Simulation summary

| formula | symmetry | theory | result |
|---|---|---|---|
| monoclinic Ag3 Cr1 F7 | Cm | DFT (PBEsol) | density 5.632 g cm⁻³; mean nearest-neighbour (NN) spacing 1.965 Å; unit-cell edge length a 8.622 Å; length of lattice vector b 6.998 Å; unit-cell edge length c 6.005 Å; interaxial angle β in the conventional cell 124.1 degrees |
| tetragonal S1 Se4 Sn5 | I4/m | DFT (PBEsol) | density 6.083 g cm⁻³; mean nearest-neighbour (NN) spacing 2.916 Å; unit-cell edge length a 9.329 Å; unit-cell edge length c 5.906 Å; ⟨d⟩ from the Sn site to its 6 NNs 2.952 Å |